Simulation summary

At the r2SCAN+rVV10 level, SnPtSe in R3 shows a magnetic moment of 0.0 μB/atom.
At the r2SCAN level, Cd3Te2S in Cmc21 shows a magnetic moment of 0.0 μB/atom.
According to LDA, BePdSi in P4/nmm has a magnetic moment of 0.0 μB/atom.
According to r2SCAN, Os3ReBaSi4 in P1 has a magnetic moment of 0.0 μB/atom.
According to r2SCAN, ZrPd6O8 in Fm-3m has a magnetic moment of 0.0 μB/atom.
According to r2SCAN, ZnMg31O32 in P4/mmm has a magnetic moment of 0.0 μB/atom.
According to r2SCAN, MgMnGe in P4/nmm has a magnetic moment of 0.0 μB/atom.
According to r2SCAN, Al4Ir8HfSc3 in Pm-3m has a magnetic moment of 0.0 μB/atom.
At the PBEsol level, Be3BN in R-3m shows a magnetic moment of 0.0 μB/atom.
According to PBEsol, rock-salt YTe in Fm-3m has a magnetic moment of 0.0 μB/atom.
According to r2SCAN+U, MnSrO2 in R-3m has a magnetic moment of 0.0 μB/atom.
According to r2SCAN, Al8Si15As9 in P-4m2 has a magnetic moment of 0.0 μB/atom.